First-principles data

| compound | system | functional | Sn Bader charge [e] | combined Bader charge of the ligands [e] | outward displacement of the Sn atom [Å] | shortest Sn–surface bond length [Å] | Nb(Sn–surface), remaining |
|---|---|---|---|---|---|---|---|
| (001) SnF₄ surface | top Sn atom (originally bonded to 6 F) carrying 1 CH3COO (the surface has 1 F fewer), 1.65 nm² surface cell | r2SCAN+rVV10 | 2.77 | -0.52 | 0.09 | 2.08 | 4 |